r2SCAN gives YCu$_2$Ge$_2$ (I4/mmm) a mean atomic volume of 16.7 Å^3/atom.